Compound & Symmetry & Case & Theory & Remark & Volume [Å³ per atom] \\
\hline
titanium platinum cobalt germanide (TiPt$_{2}$CoGe$_{2}$) & P$\bar{6}$m2 & under an applied pressure of 6 GPa & r2SCAN & doubtful & 14.3 \\
titanium tin oxide (Ti$_{3}$SnO$_{8}$) & P2 & uniaxial strain ε = +1.5% along [100] & PET-OMat-S (machine-learned potential) & - & 11.0 \\